First-principles data

Within r2SCAN meta-GGA, the strontium hafnium lead oxide Sr2HfPbO6 (P21/c, #14) is found to have an a-axis length of 5.815 angstrom, a unit-cell parameter b of 5.889 angstrom and a lattice parameter c of 10.10 angstrom.
Within DFT (PBEsol), ordered Mg0.6Hg0.4Se (I-4m2, #119) (remark: without LO-TO splitting) is found to have a highest-frequency Γ mode without LO–TO splitting of 309 cm^-1.